Nb3Zr3VBi2 (P-62m) by PBEsol => atomic volume 20.3 A^3/atom